Simulation summary

| Crystal | System | Functional | Remark | Core-level Ta 4f7/2 binding-energy shift (relative to the substrate's own line) [eV] |
|---|---|---|---|---|
| TaN(100) (cubic, clean, distorted) | surface Ta atom (bonded to 5 N, and to N of the adsorbate; 0.3 Å below the adsorbate-free surface's top heavy atom; Ta-N 2.21 to 2.48 Å, Ta-adsorbate N 1.99 Å; one of 2 alike) beside reacted W(NtBu)2(NMe2)2 (split into C10H24N3W (on N and Ta) and C2H6N (on Ta)), at a coverage of 0.65/nm² | RPBE ΔSCF on r2SCAN+rVV10 geometries | its lab check passed, but had no case like this; the thin slab distorts; the surface is metastable, as it has a lower form; the slab is probably too thin, so it may be 0.4 eV off; other products may be lower | 0.04 |